methylated amorphous SiO2 with 2.8 Si-CH3/nm² and 1.4 OH/nm² (model of SiOCH), reaction RuCpEt(CO)2 → Ru(C5H5)Et(CO)* + CO (RuCpEt(CO)2 = dicarbonyl(cyclopentadienyl)(ethyl)ruthenium) at a full inhibitor layer of bis(dimethylamino)dimethylsilane (bound by SiMe2(NMe2)2 + H* → SiC4H12N* + C2H7N; 0.7 per nm²), 1.45 nm² cell, gas at 10 Pa by transition-state theory on optB88-vdW//r²SCAN+rVV10 (remark: not checked against measurements; from a constrained structure, not a true saddle; one patch of a glass that a learned potential made; the slab may have a lower form; with estimated vibrations) → log10 of the rate constant of the reaction from the adsorbed state in s⁻¹ (250 °C) -14.3
the gas-phase silylation SiH2Cl2 + Si2H6 → SiH3SiH2Cl + SiH3Cl by CCSD(T)//ωB97X-D3(BJ) (remark: not checked against measurements) → reaction enthalpy at 298 K 8.9 kJ/mol
O(2×2)/Ru(0001) surface with hcp-site O at 1/4 ML coverage, surface O atom (bonded to 3 Ru, and to Si of the adsorbate; 0.2 Å above the adsorbate-free surface's top heavy atom) beside reacted SiHMe3 (split into C3H9Si (on O) and H (on Ru)), coverage 0.99 per nm² by r²SCAN on r²SCAN+rVV10 geometries (remark: other products may be lower) → Bader charge of O (ground state) -1.30 e, Bader charge of O (with the core hole, counting its charge) -0.87 e
organosilicate glass (SiCOH) with 25% of the bridging O atoms replaced by CH2 (Si32C16O48H32 supercell), reaction Si-O + H2O → Si-OH + H-O of one molecule with one Si-O bond, at one 1.64 Å bond picked as typical, with the attacked Si bonded to 2 O and 2 C, and the leaving O to 2 Si at an angle of 131° to the bond, with the molecule beside it, before it reacts by r²SCAN+rVV10 (remark: the glass is a bond-switching model) → Bader charge of the attacked Si 3.03 e, Bader charge of the leaving O -1.64 e, Bader charge of the molecule's O -1.29 e, Bader charge of the transferred H 0.63 e
the aqueous cleavage of the Si-Si bond of SiH2(OH)-Si(SiH3)(GeH3)2 (a cluster model of SiGe) by OH⁻, 3 further explicit waters, etchant at 1 mol/L, direct path with no adduct by PBE0-D3(BJ)/SMD//B3LYP-D4 (remark: this method missed its lab check; the change with temperature is unreliable) → log10 of the Eyring rate per bond in s⁻¹ (80 °C, 1 mol/L of etchant) 1.9
amorphous HfO2 with 6.7 OH per 100 Å² of surface, reaction OH* + BuNH2 → C4H10N* + H2O (BuNH2 = butylamine), 1.19 nm² cell by r²SCAN+rVV10 (remark: this method missed its lab check on barriers; one patch of a glass that a learned potential made) → activation barrier (from the adsorbed state) 1.26 eV, transition-state energy (relative to the separated reactants) -0.24 eV
GaF3(01-12) surface at its five-coordinated site, reaction Ga(acac)* + F* + Hacac(g) → Ga(acac)2* + HF(g) at a top Ga atom (originally bonded to 5 F), 2.01 nm² cell by HSE06-D3(BJ)//r²SCAN+rVV10 (remark: not checked against measurements; a state may be metastable) → reaction energy of the ligand's uptake 0.30 eV
interstitial O2 molecule in a-InGaZnO of composition In:Ga:Zn = 3:2:1, at a site beside a void where it rests at charge 0 as a triplet O2 molecule, with O bonded to no metal, and O bonded to no metal, Fermi level at the conduction band minimum, against O2 gas by HSE06 (remark: a learned potential made the glass; not checked against measurements, and a related check on crystals missed; without dispersion; one site in one model) → formation energy (charge 0) 1.37 eV, formation energy (charge -1) 0.78 eV, formation energy (charge -2) 0.85 eV
H-covered Ge(001)-2×1, with its top layer of Si, band of the wag of SiH2 bonded to two Ge (2 modes per cell) at the reacting site before the step H* + H* → H2(g) (with both atoms from the first of two neighbouring top atoms that aren't dimerised (SiH-H and SiH-H); each site atom also has an outer H), 2.6 nm² cell by r²SCAN+rVV10 → harmonic wavenumber (intensity-weighted mean) 660 cm-1, harmonic wavenumber with D in place of H 497 cm-1
Al1 Ti1 (P4/mmm, no. 123), C_i diffusion, in the slowest direction, along [001] by RPBE + harmonic transition-state theory on rescaled r²SCAN geometries and vibrations (remark: not checked against measurements; run without spin, though r2SCAN would give the crystal moments; reaching this path from the most stable site may cost more) → log10 of the diffusivity in m²/s (100 °C) -38.2, log10 of the diffusivity in m²/s (400 °C) -23.4, log10 of the diffusivity in m²/s (800 °C) -16.7, activation energy of diffusion (Arrhenius slope at 400 °C) 2.45 eV, log10 of the diffusion prefactor D0 in m²/s (400 °C) -5.1
TiI2* → TiI* + I* on the Al-terminated Al3Ti(110) surface by harmonic transition-state theory on r²SCAN+rVV10//rev-vdW-DF2 (remark: the same calculation in rev-vdW-DF2 missed its lab check on barriers; the program warned about an electronic state) → log10 of the forward rate constant in s⁻¹ (200 °C) 5.0, log10 of the forward rate constant in s⁻¹ (300 °C) 6.2, log10 of the forward rate constant in s⁻¹ (400 °C) 7.1, log10 of the backward rate constant in s⁻¹ (300 °C, per site at unit coverages) 10.7
beta-Si3N4 (P6_3/m, no. 176), O_i-Al_Si associate, in its lowest form at each charge by r2SCAN (remark: the supercell may bias an open shell's anisotropy; not checked against measurements) → slope of the formation energy with tensile biaxial strain in the (001) plane (charge 0) -146 meV/%, slope of the formation energy with tensile strain under uniaxial stress along [100] (charge 0, minimum over orientations) -51 meV/%, slope of the formation energy with tensile strain under uniaxial stress along [100] (charge 0, maximum over orientations) -38 meV/%
reaction TaNCl* → TaN* + Cl* on N-terminated ε-TaN(10-11) by r²SCAN+rVV10//rev-vdW-DF2 (remark: this method puts whole depositions too far uphill) → reaction energy (each species adsorbed separately) 0.17 eV
the reaction Al(CH3CH(CH2)CH3)2(Cp)* → Al(CH3CH(CH2)CH3)(Cp)* + CH3CH(CH2)CH3* on Al-terminated RuAl(100) by rev-vdW-DF2 (remark: this method missed its lab check) → activation barrier from the adsorbed reactant 0.74 eV, energy of the transition state relative to the gas-phase reactant -1.10 eV
bare C54-TiSi2(001), reaction Ru(cymene)(chd) → C16H21Ru* + H* (by C-H scission; Ru(cymene)(chd) = (1,3-cyclohexadiene)(p-cymene)ruthenium), 1.57 nm² cell, gas at 10 Pa by transition-state theory on rev-vdW-DF2//r²SCAN+rVV10 (remark: this method missed its lab check on sticking probabilities; a higher saddle may lie on the way; assumes that the H is carried off; the adsorbed molecule has a nearly broken bond; the slab has a lower form) → log10 of the net rate per site in s⁻¹, ignoring competing reactions (150 °C) 4.2, log10 of the net rate per site in s⁻¹, ignoring competing reactions (250 °C) 4.1, log10 of the net rate per site in s⁻¹, ignoring competing reactions (350 °C) 4.1, log10 of the net rate per site in s⁻¹, ignoring competing reactions (450 °C) 4.0
(2×2) phase of fcc-site O on Ir(111) at 1/4 ML coverage, surface Ir atom (bonded to 9 Ir, and to Al of the adsorbate; 1.3 Å below the adsorbate-free surface's top heavy atom) beside reacted AlEt3 (split into C4H10Al (on Ir and O) and C2H5 (on O)), coverage 0.98 per nm² by r²SCAN on r²SCAN+rVV10 geometries (remark: other products may be lower) → Bader charge of Ir (ground state) -0.51 e, Bader charge of Ir (with the core hole, counting its charge) -0.62 e
reaction IrCl(CO)3* + Si* → Ir(CO)3* + SiCl* on Si-terminated IrSi(011) (axes b < a < c) by rev-vdW-DF2 → Ir-Cl distance in the transition state (breaking bond) 3.17 Å, Cl-Si distance in the transition state (forming bond) 2.20 Å, magnitude of the transition state's imaginary frequency (rigid slab) 20 cm-1, net Bader charge on the adsorbate in the transition state 0.07 e, zero-point correction to the forward barrier -0.01 eV
a shorted capacitor of polar (Pca21) Hf0.5Zr0.5O2 (001) between W(110) electrodes, 8 cation planes thick, ordered alloy, bcc W strained to fit the film, abrupt single-domain model, polarization counted from cubic fluorite, with Y in place of all the outermost cations and 1/2 O removed for each outermost cation at its top interface, polarized away from the top interface by r²SCAN+rVV10 (remark: not checked against measurements) → out-of-plane polarization in the film's middle as a share of the bulk's 91 %
mono-Cl-terminated Si(111), one Cl per top-layer Si, etch step (*Si)3SiCl + H2O(g) + H2O(g) → (*Si)3Si(OH) + HCl(g) + H2O(g) (H2O replacing Cl, with a second H2O as the proton's relay), 1.15 nm² cell by ωB97M-V//r²SCAN+rVV10 with a CCSD(T) cluster correction (remark: not checked against measurements) → co-adsorption energy of both molecules before reaction (negative if bound) -0.44 eV, reaction energy (from the separated reactants to the separated products) 0.12 eV, reaction energy (from the separated reactants to the adsorbed products, before desorption) -0.45 eV, desorption energy of both gaseous products 0.57 eV
NiSi(010) (clean surface, Pnma indexing, b = shortest axis), Al atom (in C2H6Al; bonded to H and 2 C, and to 2 Ni of the surface) of reacted AlMe3 (split into C2H6Al (on Ni and Si) and CH3 (on Si)), coverage 0.89 per nm² by RPBE ΔSCF on r²SCAN+rVV10 geometries (remark: its lab check passed, but had no case like this; the thin slab distorts; the surface is metastable, as it has a lower form; its calibration, in a metal, may not carry over; other products may be lower) → core-level Al 2p3/2 binding energy (from the Fermi level, calibrated to one measured line) 72.39 eV
pair of neutral In and Tl atoms in vacuum, lowest electronic state found, head-on collision, by centre-of-mass energy by scalar-relativistic CCSD(T) (remark: not checked against measurements) → distance of closest approach (at 300 eV) 1.029 Å
an O vacancy near the interface of amorphous Al2O3 on amorphous InGaZn4O7, 5.2 Å into the amorphous Al2O3 from interface 1, at a site bonded to 3 Al, Fermi level at the VBM of amorphous InGaZn4O7, against O2 molecules by r2SCAN (remark: one site in one model; not checked against measurements) → formation energy (charge 0) 6.75 eV
amorphous InGaZnO4, O atom (bonded to 1 In, 1 Ga and 2 Zn; 2.85 Å from the defect) at interstitial H (charge -1; as a hydroxyl; nearest metals Zn at 2.4 Å, Zn at 2.5 Å, In at 2.6 Å, Zn at 3.0 Å and Ga at 3.4 Å) by r2SCAN (remark: not checked against measurements; a learned potential made the glass; metals trap two of the electrons, and in HSE06 such forms are almost never as stable as charge +1; without the cell's charged background, about 0.2 eV higher per unit of positive charge; with the core hole its sign may differ) → initial-state O 1s binding-energy shift (relative to its element's mean in the defect-free film) 0.15 eV, initial-state O 1s binding-energy shift (relative to the same atom without the defect) -0.44 eV
O2 Zr1 (Pca2_1, no. 29), N_O, on the 4a site with 3 Zr + 1 O neighbours at a mean 2.23 Å, with the pure elements as reservoirs by HSE06 (remark: not checked against measurements) → formation energy with Fermi level at valence band top (charge 0) 5.35 eV, formation energy with Fermi level at valence band top (charge -1) 7.52 eV
interstitial H near the interface of Al2O3 on Si(001), 6.4 Å into the amorphous Al2O3 from interface 2, the lower (001) face of Si against Al2O3, bonded to 1 O at charge +1, bonded to 2 Al at charge -1, Fermi level at the VBM of Si, against H2 molecules by r2SCAN (remark: one site in one model; not checked against measurements) → formation energy (charge +1) -0.04 eV, formation energy (charge -1) 1.23 eV
the gas-phase dissociative electron attachment e⁻ + MoMeCl → MoMe⁻ + Cl by PBE0-D3(BJ)//ωB97X-D3(BJ) (remark: not checked against measurements) → thermochemical threshold energy at 0 K 3.64 eV
conversion of surface-bound MoOCl3 and SiH3 into surface-bound MoOCl2 and SiH3Cl on Mo(110) by RPBE//rev-vdW-DF2 (remark: this method puts whole depositions too far uphill) → reaction energy (each species adsorbed separately) 0.18 eV
I substituting for one Pd atom at a depth of 1.9 Å in Pd(100) by r²SCAN+rVV10 on rescaled rev-vdW-DF2 geometries (remark: the same calculation in rev-vdW-DF2 missed its lab check on pure metals) → substitution energy (I taken from gaseous HI minus ½ H2, Pd returned to solid Pd) 0.11 eV, segregation energy (from the like site 3.9 Å deep, negative if this site is favored) -0.18 eV
hexagonal La2O3, Ag_La by HSE06 (remark: a further charge may be stable) → highest stable charge 2 e, lowest stable charge -4 e
a free-standing (001) film of 6 cation layers cut from anatase (I41/amd) TiO2, 2×2 cell, with 3 HF taken up on each face per 57 Å² cell by one-shot HSE06 on r²SCAN+rVV10 orbitals and geometries (remark: not checked against measurements; sensitive to the arrangement of H) → change in ionisation energy from the bare film (from the bulk band edge, mean of both faces) 0.58 eV
Rh (Fm-3m), free-standing 0.76 nm thick (100) film, 4 atomic layers, with 6.9 F atoms/nm² adsorbed in an ordered layer on the top face, 300 K, current along [001] by RPBE on rescaled r²SCAN geometries (remark: not checked against measurements; functionals differ widely on its moments) → ballistic conductance per width (Fermi level shifted by -0.2 eV) 17.0 G₀/nm, ballistic conductance per width (Fermi level shifted by -0.1 eV) 16.1 G₀/nm, ballistic conductance per width (Fermi level shifted by +0.1 eV) 13.6 G₀/nm, ballistic conductance per width (Fermi level shifted by +0.2 eV) 13.0 G₀/nm
thermal ALD of MoSi2 on Si-terminated tetragonal MoSi2(112) from MoF5, then SiH2I2, doses: 10 Pa for 2 s then 100 Pa for 10 s, with 5 s purges by a mean-field microkinetic model on rev-vdW-DF2 (worse than guessing on published processes) (remark: this model missed its lab check; growth from the precursor alone may be false; saturation is unsure, as dense layers rebuild the surface; by-products leave only because the model's crowding weakens their binding; unlimited, CVD-like growth from an endless supply of gas, off the film's composition) → net Mo growth per cycle (200 °C) 2000 atoms/nm², net Si growth per cycle (200 °C) 0.00 atoms/nm², net Mo growth per cycle (300 °C) 660 atoms/nm², net Si growth per cycle (300 °C) 0.00 atoms/nm², net Mo growth per cycle (400 °C) 58 atoms/nm², net Si growth per cycle (400 °C) 0.10 atoms/nm²